First-principles data

With r²SCAN+rVV10, we obtain for β-ThCl4 (ISPIN = 1) a shear modulus of 20.5 GPa and a Young's modulus of 52.6 GPa.
With PBE, we obtain for NdCoGa [Pnma] a shear modulus of 37.6 GPa and a Young's modulus of 98 GPa.
With r2SCAN, we obtain for Ba2FeN3 [Cmce] a shear modulus of 36 GPa and a Young's modulus of 94 GPa.
Calculations on ScNbS2 [No. 194] with r2SCAN yield a shear modulus of 85 GPa and a Young's modulus of 212 GPa.
Calculations on IrSiAs [No. 31] with r²SCAN+rVV10 yield a shear modulus of 121 GPa and a Young's modulus of 300 GPa.
With r²SCAN+U, we obtain for La2CoAlO6 [Fm-3m] a shear modulus of 140 GPa and a Young's modulus of 346 GPa.
With r2SCAN, we obtain for RaWO4 [No. 125] (ISPIN = 1) a shear modulus of 21.8 GPa and a Young's modulus of 57.8 GPa.
Calculations on CaPdIn2 [No. 63] with r2SCAN yield a shear modulus of 30 GPa and a Young's modulus of 77 GPa.
With r2SCAN, we obtain for Eu2ZnSi3 [No. 191] a shear modulus of 55.3 GPa and a Young's modulus of 131 GPa.
With r2SCAN, we obtain for EuMgPb [Pnma] a shear modulus of 27 GPa and a Young's modulus of 66 GPa.
With PBE, we obtain for Sc2CoNiGa2 [P21/m] (no spin) a shear modulus of 37 GPa and a Young's modulus of 101 GPa.
Calculations on EuPt2H6 [No. 123] with r2SCAN yield a shear modulus of 40 GPa and a Young's modulus of 107 GPa.